First-principles data

compound & case & theory & remark & result \\
\hline
the reaction Al(CH3O)(CH3)2* → Al(CH3)2* + CH3O* on Al-terminated D023-ZrAl3(110) & - & rev-vdW-DF2 & this method puts whole depositions too far uphill & surface reaction energy ΔE, each adsorbate in its own cell 0.17 eV \\
the reaction CH3CCCCH2* → CH3CC* + CH2C* on Al/Rh-terminated RhAl(110) precovered with 15.8 Al per nm² & 1.01 nm² cell & rev-vdW-DF2 & not checked against measurements; the surface itself rearranges & surface reaction energy ΔE, each adsorbate in its own cell 0.01 eV \\
elementary step CH$_3$CH$_2$CH$_3$* → CH$_3$CHCH$_3$* + H* at the Si/Ti-terminated (0001) surface of Ti$_5$Si$_3$ & - & r2SCAN+rVV10//rev-vdW-DF2 & not checked against measurements; run without spin, with rev-vdW-DF2's change with spin added; the program warned about an electronic state & surface reaction energy ΔE, each adsorbate in its own cell -1.88 eV \\
SiF$_3$* dissociation to SiF$_2$* + F* at the (100) surface of rhodium & - & r2SCAN+rVV10//rev-vdW-DF2 & not checked against measurements & surface reaction energy ΔE, each adsorbate in its own cell 0.65 eV \\
dissociation of adsorbed CHCHCHCHCCHCH into adsorbed CHCHCCHCHCHC and H on Ni/Si-terminated NiSi(010) (b < a < c setting) & - & optB88-vdW//rev-vdW-DF2 & not checked against measurements; the surface itself rearranges & surface reaction energy ΔE, each adsorbate in its own cell -0.64 eV \\
the reaction HCOOH* → HCOO* + H* on Ir(211) precovered with 1.6 (Cp) per nm² & 1.82 nm² cell & optB88-vdW//rev-vdW-DF2 & not checked against measurements & surface reaction energy ΔE, each adsorbate in its own cell -1.19 eV \\
the reaction HCOOH* → HCOO* + H* on Ru(10-15) precovered with 1.8 (EtCp) per nm² & 1.69 nm² cell & rev-vdW-DF2 & not checked against measurements; an adsorbed state may be short-lived & surface reaction energy ΔE, each adsorbate in its own cell -1.41 eV \\
clean anatase TiO$_2$(001) & etch step HBr(g) → Br (on 1 Ti) + H (on 1 O), with the surface's Ti-O parted (HBr splitting its H-Br bond, starting over Ti and O), 1.28 nm² surface cell & rev-vdW-DF2//r2SCAN+rVV10 & not checked against measurements; the surface is metastable, as it has a lower form & reaction energy relative to the separated reactants -2.02 eV \\
CH$_3$CHCH$_2$* → CH$_2$CHCH$_2$* + H* on the Ni-terminated δ-Ni$_2$Si(100) surface (b < a < c setting) with 13.4 Si/nm² preadsorbed & surface cell area 1.05 nm² & optB88-vdW//rev-vdW-DF2 & not checked against measurements; the surface itself rearranges & surface reaction energy ΔE, each adsorbate in its own cell 0.09 eV \\
reaction NiCp(NO)* + H* → Ni(NO)* + CpH* on Ni(111) & - & optB88-vdW//rev-vdW-DF2 & this method puts whole depositions too far uphill; a ligand is bound by another atom than usual & surface reaction energy ΔE, each adsorbate in its own cell 0.57 eV \\
CH$_3$CH$_2$CH$_2$(ads) → CH$_3$CH$_2$CH(ads) + H(ads) on Al/Cu-terminated η2-CuAl(001) in the b < c < a axis setting & - & rev-vdW-DF2 & not checked against measurements & surface reaction energy ΔE, each adsorbate in its own cell 0.52 eV \\
the reaction Ni(tmeda)Cl2* + AlI2* → Ni(tmeda)Cl* + AlClI2* on Al-terminated NiAl(100) & tmeda: tetramethylethylenediamine & RPBE//rev-vdW-DF2 & this method puts whole depositions too far uphill; an adsorbate has partly split & surface reaction energy ΔE, each adsorbate in its own cell -0.46 eV \\
elementary step CHCCHC* → CCHCC* + H* at the Al/Ru-terminated (110) surface of RuAl & - & rev-vdW-DF2 & not checked against measurements & surface reaction energy ΔE, each adsorbate in its own cell 0.03 eV \\
surface reaction [CH$_3$][N]1[Si]2[N]([CH$_3$])[C]12[CH$_3$]* → cyclo[C(CH$_3$)N(CH$_3$)SiN(CH$_3$)]* on the (0001) facet of Co & - & RPBE//rev-vdW-DF2 & not checked against measurements & surface reaction energy ΔE, each adsorbate in its own cell 1.37 eV \\
SiH$_2$I$_2$(ads) → SiH$_2$I(ads) + I(ads) on Mo$_3$Si(110) (Si termination, Br precoverage 7.4 nm⁻²) & surface cell area 1.35 nm² & r2SCAN+rVV10//rev-vdW-DF2 & not checked against measurements; the layer rearranges into a higher form than its reference, and a lower one may exist & surface reaction energy ΔE, each adsorbate in its own cell 0.99 eV \\
ZnF$_2$(110) with a single ZnF$_2$ unit added & ligand transfer F* + Al(CH3)3 → CH3* + AlF(CH3)2, which hands CH3 to the added Zn atom (originally bonded to 5 F), 1.65 nm² surface cell & ωB97M-V//r2SCAN+rVV10 & not checked against measurements; a surface atom is also pulled from its site & overall reaction energy, separated reactants to separated products -0.81 eV; energy of the adsorbed product state with respect to the separated reactants -2.90 eV; energy change on desorption of the gaseous product 2.09 eV \\
adsorbate-free (10$\bar{1}$0) surface of wurtzite-type ZnO & reaction SiCl3* → SiCl2* + Cl* (further dissociation; following Si2Cl6 → SiCl3* + SiCl3*; the grafted Si is bonded to one O of the surface; SiCl3 = trichlorosilyl), 1.34 nm² surface cell & HSE06-D3(BJ)//r2SCAN+rVV10 & not checked against measurements & reaction energy ΔE -0.73 eV \\
reaction SiH$_2$I$_2$* → SiH$_2$I* + I* on Si-terminated TaSi$_2$(10$\bar{1}$2) precovered with 3.9 N(CH$_3$)$_2$ per nm² & surface cell area 1.53 nm² & RPBE//rev-vdW-DF2 & not checked against measurements; an adsorbed state may be short-lived; it may split as it lands; the surface itself rearranges; the layer rearranges into a higher form than its reference, and a lower one may exist & surface reaction energy ΔE, each adsorbate in its own cell 0.32 eV \\
the reaction Al(C2H5)2F* → Al(C2H5)2* + F* on Al-terminated Ni2Al3(10-11) & - & RPBE//rev-vdW-DF2 & this method puts whole depositions too far uphill & surface reaction energy ΔE, each adsorbate in its own cell 0.11 eV \\
the reaction HfCp2(NH)* → HfCp2N* + H* on Hf/N-terminated HfN(100) & - & rev-vdW-DF2 & this method puts whole depositions too far uphill; an adsorbate's ring lies on the surface, and has nearly left its metal & surface reaction energy ΔE, each adsorbate in its own cell 0.26 eV \\
reaction Cu(hfac)* → Cu(CF3C(O)CC(CF3)O)* + H* on Al/Cu-terminated θ-CuAl2(101) & hfac: hexafluoroacetylacetonate & rev-vdW-DF2 & this method puts whole depositions too far uphill & surface reaction energy ΔE, each adsorbate in its own cell 0.55 eV \\
the reaction SiHCH3* → SiCH3* + H* on Si-terminated Mo5Si3(110) & - & optB88-vdW//rev-vdW-DF2 & not checked against measurements & surface reaction energy ΔE, each adsorbate in its own cell -0.31 eV \\
step Zn(C$_2$H$_5$)(ad) + H(ad) → C$_2$H$_6$(ad) + Zn(ad) on the Pt (111) facet & - & rev-vdW-DF2 & this method puts whole depositions too far uphill & surface reaction energy ΔE, each adsorbate in its own cell -0.15 eV \\
slab of Ge(111) whose top-layer atoms are each capped with one H & etch step (*Ge)SiI3 → *GeI + SiI2(g) (SiI2 leaving), 1.25 nm² surface cell & RPBE//r2SCAN+rVV10 & r2SCAN+rVV10 missed its lab check on desorption & ΔE for the reaction giving separated products 0.67 eV; E$_{des}$ of the gaseous product -0.06 eV \\